DFT results

Q: What does TPSS give for In5CuNi4 (space group #83)?
A: The density of states within about 0.2 eV of the Fermi level is 0.365 states/eV per atom.

Task: estimate the DFT-LDA result for a 2D form of ReMoSe4 (in-plane strain: -1%, biaxial).
Answer: calculated band gap 0.00 eV

Q: What does r²SCAN give for SnSiO4 (space group Pmmm) (at 5 GPa)?
A: The calculated smallest direct gap is 2.833 eV.

Q: What does GGA-PBE give for TiO2 (space group #154) (ε_biax = +1.6% in the (0001) plane, all other strains zero)?
A: The calculated smallest direct gap is 3.240 eV.
As measured, unstrained TiO2 (anatase, I41/amd) has a smallest direct gap of 3.5 eV.

Q: What does CHGNet 0.3.0 (machine-learned potential) give for rutile PdO2 (at 2 GPa)?
A: The volume is 11.1 Å³ per atom.

Task: estimate the DFT-LDA result for a 2D form of NbTeSe (remark: doubtful).
Answer: work function 5.28 eV

Q: What does GGA-PBE give for a 2D form of Bi3Sb3Se2STe6 (uniaxial strain εyy = +3%, y in-plane and ⊥ shortest lattice vector)?
A: The energy relative to the unstrained cell is 3.954 meV/atom and the uniaxial stress, positive in tension is 1.377 N/m.

Q: What does GGA-PBEsol give for MoW2ZrN4 (space group #156)?
A: The volume is 10.4 Å³ per atom.